Computed values

1. slab model of the monoclinic Hf0.5Zr0.5O2 (100) surface (P21/c, free-standing, 6 cation layers), Hf and Zr on alternating planes, each surface covered with 2 NH3 per 27 Å² cell: one-shot HSE06 on r2SCAN+rVV10 orbitals and geometries (remark: this method missed its lab check; sensitive to the arrangement of H; the k-mesh can miss a band edge) ionisation energy (from the bulk band edge, mean of both faces) 5.19 eV
2. O atom loss from gaseous BOF2 to form BF2: B2GP-PLYP-D3(BJ)//ωB97X-D3(BJ) (remark: not checked against measurements) bond dissociation energy at 0 K 5.61 eV